Calculated properties

monoclinic AuCu₂NiSn₂(1 0 0) (C2/m, No. 12), 13.0 Å film / HSE06 hybrid DFT / density of states within about 0.2 eV of the Fermi energy: 0.328 states/eV per atom